Computed values

formula & space group & case & method & result \\
\hline
Hg$_{3}$BeTe$_{4}$ & P3m1 & - & DFT-HSE06 & calculated lowest direct bandgap 0.428 eV \\
NbWTiC3 & Amm2 & - & PET-MAD-S 1.6 (machine-learned potential) & compression modulus 263 GPa \\
MoCo$_{2}$Si$_{3}$ & P$\bar{4}$m2 & - & DFT-r2SCAN & ΔE$_{f}$ -0.35 eV atom⁻¹ \\
InPdPtSc & F$\bar{4}$3m & -3.6% (111) biaxial strain, out-of-plane dimension fixed & DFT (LDA) & calculated bandgap energy 0.00 eV \\